Simulation summary

When interstitial O in cubic Y2O3 (Ia-3) (charge 0, atom: Y with 7 O at 2.21 to 2.36 Å, 2.2 Å from the defect) is calculated with PBEsol ΔSCF on r²SCAN geometries (remark: such values missed their lab check, which had only other elements), the core-level Y 3d binding-energy shift (relative to the same site in the perfect crystal) is -0.21 eV and the core-level Y 3d binding-energy shift (relative to the mean over Y's sites in the perfect crystal) is -0.23 eV.